Computed values

r2SCAN meta-GGA run on amorphous indium gallium zinc oxide with an atomic ratio of In:Ga:Zn = 1:1:4, Zn atom (bonded to 4 O; 2.51 Å from the defect) at an O vacancy with one H 4.2 Å away (charge -1; as H on metal; the missing O was bonded to 4 Zn; the metals nearest to the vacant site are Zn at 1.5 Å, Zn at 1.7 Å, In at 2.1 Å, Zn at 2.7 Å and Zn at 3.3 Å) (remark: not checked against measurements; a learned potential made the glass; it may ionize in a larger cell; metals trap two of the electrons, and in HSE06 such forms are almost never as stable as charge +1; without the cell's charged background, about 0.2 eV higher per unit of positive charge; with the core hole its sign may differ) finished: Zn 1s binding energy shift in the initial-state approximation, relative to the Zn mean in the pristine film = 0.17 eV, ΔEB(Zn 1s, initial state) with respect to the same site in the defect-free cell = 0.07 eV